First-principles data

formula  system  method  remark  Fermi-level-independent charge state in the band gap of amorphous In3GaZn2O8 [e]
O-deficient site (V_O) with 2 F added, close to the a-Al2O3/a-In3GaZn2O8 interface  within non-crystalline Al2O3, 0.4 Å from interface no. 1  r2SCAN  one site in one model; shallow levels aren't counted  0.00
Al_In near the a-HfO2/a-In3GaZn2O8 interface  within non-crystalline In3GaZn2O8, 6.9 Å from interface no. 1  r2SCAN  one site in one model; shallow levels aren't counted; includes a wider rearrangement of the stack  0.00